DFT results

According to LAK on r2SCAN geometries, an O atom (bonded to 1 In and 2 Ga; 3.25 Å from the defect) at an O vacancy holding one H (charge -1; as H on metal; the missing O was bonded to 2 In and 1 Zn; nearest metals In at 1.9 Å, Zn at 2.2 Å, In at 2.2 Å, Ga at 3.3 Å and Ga at 3.6 Å) in amorphous InGaZnO4 (remark: such values missed their lab check; a learned potential made the glass; it may ionize in a larger cell; metals trap two of the electrons, and in HSE06 such forms are almost never as stable as charge +1; includes a lasting rearrangement of the glass) has a ¹⁷O C_Q of 4.56 MHz.
At the HSE06 on r2SCAN geometries level, an O atom (bonded to 1 Ga and 3 Zn; 3.98 Å from the defect) at an O vacancy holding one H (charge +1; as H on metal; the missing O was bonded to 1 Ga and 3 Zn; nearest metals Zn at 1.7 Å, Zn at 1.8 Å, Zn at 2.6 Å, Ga at 3.2 Å and Ga at 3.2 Å) in a-GaZnO (Ga:Zn = 1:1) (remark: such values missed their lab check; a learned potential made the glass; includes a lasting rearrangement of the glass) shows a ¹⁷O C_Q of 2.33 MHz.
At the HSE06 on r2SCAN geometries level, an O atom (neighbours Ga at 1.87 Å (which has 4 O), In at 2.17 Å (5 O), In at 2.17 Å (5 O); 2.91 Å from the defect) at an O vacancy (charge +2; the missing O was bonded to 1 In, 1 Ga and 2 Zn; nearest metals Zn at 2.3 Å, In at 2.7 Å, Zn at 2.7 Å, Ga at 2.9 Å and Ga at 3.3 Å) in amorphous indium gallium zinc oxide with an atomic ratio of In:Ga:Zn = 3:1:2 (remark: such values missed their lab check; a learned potential made the glass) shows a ¹⁷O C_Q of 4.08 MHz and a quadrupole asymmetry parameter η of 0.38.
According to r²SCAN, an O atom (bonded to 3 In; to 3 In and 1 Zn without the defect; 4.00 Å from the defect) at interstitial H (charge +1; as a hydroxyl; nearest metals Ga at 2.4 Å, In at 2.6 Å, In at 2.9 Å, In at 3.1 Å and In at 3.3 Å) in amorphous In-Ga-Zn oxide (In:Ga:Zn = 10:1:1) (remark: such values missed their lab check; a learned potential made the glass; includes a lasting rearrangement of the glass) has a ¹⁷O C_Q of 3.23 MHz and a quadrupole asymmetry parameter η of 0.07.
According to HSE06 on r2SCAN geometries, an O atom (bonded to 1 Ga and 2 Zn; 3.77 Å from the defect) at interstitial H (charge -1; as a hydroxyl; nearest metals Zn at 2.4 Å, Zn at 2.4 Å, Zn at 2.6 Å, Zn at 2.6 Å and Zn at 2.7 Å) in a-GaZnO (Ga:Zn = 1:5) (remark: such values missed their lab check; a learned potential made the glass; metals trap two of the electrons, and in HSE06 such forms are almost never as stable as charge +1; includes a lasting rearrangement of the glass) has a ¹⁷O C_Q of 4.86 MHz.
At the r²SCAN level, an O atom (bonded to 3 In; 2.93 Å from the defect) at an O vacancy holding one H (charge +1; as H on metal; the missing O was bonded to 3 In and 1 Zn; nearest metals In at 2.1 Å, In at 2.3 Å, Zn at 2.4 Å, In at 2.7 Å and Zn at 3.1 Å) in amorphous indium gallium zinc oxide with an atomic ratio of In:Ga:Zn = 4:2:3 (remark: such values missed their lab check; a learned potential made the glass) shows a ¹⁷O C_Q of 4.93 MHz and a quadrupole asymmetry parameter η of 0.32.
At the LAK on r2SCAN geometries level, an O atom (bonded to 3 In and 1 Zn at 2.06 to 2.32 Å) in amorphous In-Ga-Zn oxide (In:Ga:Zn = 5:1:6) (defect-free, quenched sample 4) (remark: such values missed their lab check; a learned potential made the glass) shows a ¹⁷O C_Q of -2.89 MHz.
At the LAK on r2SCAN geometries level, an O atom (neighbours In at 2.08 Å (which has 6 O), In at 2.10 Å (5 O), In at 2.23 Å (3 O); 2.43 Å from the defect) at an O vacancy holding one H (charge -1; as H on metal; the missing O was bonded to 3 In; nearest metals In at 1.5 Å, In at 2.1 Å, In at 2.4 Å, Zn at 2.4 Å and In at 3.6 Å) in amorphous In-Zn oxide (In:Zn = 2:1) (remark: such values missed their lab check; a learned potential made the glass; it may ionize in a larger cell; metals trap two of the electrons, and in HSE06 such forms are almost never as stable as charge +1; includes a lasting rearrangement of the glass) shows a ¹⁷O C_Q of 4.79 MHz and a quadrupole asymmetry parameter η of 0.28.